{"compound": "[MoF4(H2O)2]− in water", "system": "octahedral coordination, spin quartet", "method": "B3LYP-D4/C-PCM with no outer waters", "O–H bond length for the most positively charged H [Å]": 0.972, "ZPE [kJ/mol]": 146.6, "Mo coordination number": 6}
{"compound": "a-HfO2 (6.7 OH/nm²)", "system": "O atom (bonded to C, and to 2 Hf of the surface) of intact adsorbed acetone, coverage = 0.84/nm2", "method": "PBEsol ΔSCF on r²SCAN+rVV10 geometries", "remark": "its lab check passed, but had no case like this; one small patch, and a learned potential made the glass; a bond of the surface opens", "E_B(O 1s) (adsorbate-free surface E_vac = 0, calibrated to one experimental line) [eV]": 535.89, "ΔE_B(O 1s) relative to the substrate line [eV]": 1.38}
{"compound": "anatase modification of TiO2", "system": "(101) film, +0.5% epitaxial strain, C2/m structure", "method": "PBEsol", "remark": "not checked against measurements", "strain energy E_strain relative to the zero-stress cell [meV per formula unit]": 1.5, "avg. in-plane stress (tensile +, compressive −) [GPa]": 1.4}
{"compound": "Zr at the Σ3 (111)[1-10] symmetric tilt grain boundary in bcc Mo", "system": "one solute atom per 0.69 nm²", "method": "r2SCAN", "remark": "not checked against measurements", "surface segregation energy from a substitutional site in bulk Mo, solute at its most stable site on either fracture surface (negative if bound) [eV]": -1.09}
{"compound": "interstitial N2 in a-InGaZnO with In:Ga:Zn = 4:1:1", "system": "relative to N2 gas with E_F at the conduction band minimum, for a void-adjacent site whose q = 0 configuration is molecular N2 with neither N metal-bound", "method": "r2SCAN", "remark": "a learned potential made the glass; not checked against measurements; without dispersion; one site in one model", "E_form, charge state 0 [eV]": 0.46}
{"compound": "amorphous form of Ga2O3", "system": "O atom (bonded to 3 Ga; 2.64 Å from the defect) at an O vacancy (charge 0; the missing O was bonded to 3 Ga; nearest metals Ga at 1.3 Å, Ga at 1.7 Å, Ga at 3.0 Å, Ga at 3.2 Å and Ga at 3.3 Å)", "method": "r2SCAN", "remark": "such values missed their lab check; a learned potential made the glass; includes a lasting rearrangement of the glass", "C_Q (e²qQ/h) of ¹⁷O [MHz]": 4.92, "quadrupole asymmetry parameter η": 0.16}
{"compound": "TS of the oxidative addition RhCl(CO)(g) + HI(g) → RhHClI(CO)(g)", "system": "on the triplet surface", "method": "ωB97X-D3(BJ)", "bond-breaking I···H distance [Å]": 1.67, "bond order (Mayer) of the I–H bond undergoing cleavage": 0.78, "length of the forming Rh–I bond [Å]": 2.84, "Mayer's bond order for the nascent rhodium-iodine bond": 0.48, "length of the forming Rh–H bond [Å]": 1.97, "Mayer's bond order for the nascent rhodium-hydrogen bond": 0.18}
{"compound": "isolated system of one neutral oxygen atom and one neutral niobium atom", "system": "lowest electronic state found, head-on collision, vs. center-of-mass energy", "method": "scalar-relativistic Hartree-Fock", "remark": "not checked against measurements", "closest-approach distance at 1000 eV [Å]": 0.4357, "closest-approach distance at 3000 eV [Å]": 0.2839}
{"compound": "gallium nitride", "system": "interstitial Ca diffusion, path: the lowest for long-range travel within one plane, charge +2", "method": "HSE06", "remark": "not checked against measurements", "lowest principal component of the activation elastic dipole tensor, transition state minus the orientation average of the ground state (positive if the crystal expands) [eV]": -6.6, "second-largest eigenvalue of the migration dipole tensor P_sad − ⟨P_gs⟩, ground state averaged over its orientations, positive sign for dilation [eV]": -6.4, "highest principal value of the activation elastic dipole tensor (saddle point minus orientation-averaged ground state, positive for expansion) [eV]": 20.2}
{"compound": "the gas-phase dissociation Fe(CO)3(N2) → Fe(CO)3 + N2", "method": "r²SCAN-D4//ωB97X-D3(BJ)", "remark": "not checked against measurements", "bond strength (BDE, 0 K) [eV]": 0.87}
{"compound": "bare TiN(100)", "system": "reaction [C6H6N]* + MoO2Cl2 → Cl* + [C6H6N]MoO2Cl at a full inhibitor layer of aniline (bound by aniline → C6H6N* + ½ H2; 4.5 per nm²), 1.78 nm² cell", "method": "optB88-vdW//r²SCAN+rVV10", "remark": "not checked against measurements; from a constrained structure, not a true saddle; the top may be a constrained point on the way into the layer", "ΔE_TS (vs. separated reactants) [eV]": 1.09}
{"compound": "indium phosphide", "system": "As substituting for P, charge-neutral", "method": "r²SCAN + T-matrix and Boltzmann transport", "remark": "this method missed its lab check", "threshold defect concentration (10% decrease in lattice thermal conductivity κ_lat, 300 K) [cm⁻³]": 1.4e+19, "threshold defect concentration (50% decrease in lattice thermal conductivity κ_lat, 300 K) [cm⁻³]": 2.8e+20}